According to r2SCAN, NaDyPd6O8 in Pm-3 has an average Na vibrational frequency ωav of 163 1/cm, an average Dy vibrational frequency ωav of 115 1/cm, an average Pd vibrational frequency ωav of 202 1/cm and an average O vibrational frequency ωav of 459 1/cm.
According to r2SCAN+rVV10, TlAlSe2 in I4/mcm has a F_vib(50 K) of 26 meV per atom, a F_vib(100 K) of 18 meV per atom, a F_vib(200 K) of -11 meV per atom, a F_vib(298 K) of -50 meV per atom, a F_vib(600 K) of -213 meV per atom and a F_vib(1000 K) of -488 meV per atom.
According to r2SCAN and r2SCAN+rVV10, herzenbergite (SnS) has a highest LO frequency of the IR-active modes of 287 1/cm.
According to r2SCAN, ZrO2 in P42/nmc has a u_rms of Zr along c at 298 K of 0.064 angstrom, a u_rms of Zr perpendicular to c at 298 K of 0.066 angstrom, a u_rms of O along c at 298 K of 0.072 angstrom and a u_rms of O perpendicular to c at 298 K of 0.085 angstrom.